As4 Be1 Ge2 Zn1 in I4̄ (put: acceptor, on: cation, density: saturated, kelvin: 300, level: hse06-edges) was studied in py-sc-fermi, on r²SCAN's energies with HSE06's band edges (remark: or more), where its log10 of the dissolved acceptor atoms per cm³ equals 20.8.